Simulation summary

* orthorhombic Th₂N₂Te₃ (space group Immm): HSE06 theoretical minimum direct band gap 0.54 eV